According to r2SCAN with independent particles and G0W0's gap, at 230 nm, monoclinic ZrO2 (No. 14) has a birefringence at 230 nm, if that lies below the direct gap of 0.178 and a refractive index at 230 nm, if that lies below the direct gap of 2.46.